DFT results

[r2SCAN+rVV10] P63/mmc LaSeF(10-10) on Fm-3m NaBr(100): W_sep = 0.516 J m⁻², smallest cross-interface atomic separation = 2.10 Å, interface dipole = 0.126 eV
[r2SCAN+rVV10] Pnma Co2Si(100) on Pnna GeAsSe(001): smallest cross-interface atomic separation = 2.20 Å, interface dipole = -0.954 eV